First-principles data

Calculations on NbI4 (niobium tetraiodide) (No. 9) with r²SCAN+rVV10 yield an enthalpy of formation of -0.53 eV per atom. As measured, NbI4 (Cmc21) has a formation enthalpy of -260 kJ/mol.

Calculations on Co3Ni2Cu (No. 164) with r²SCAN+rVV10 yield an enthalpy of formation of 0.02 eV per atom.